1. AgCu₅ in P4/mmm, #123, at 10 GPa: r²SCAN change in volume -5.655 %
2. ZnCN₂ in I4̄2d, #122, at 6 GPa: HSE change in volume -9.569 %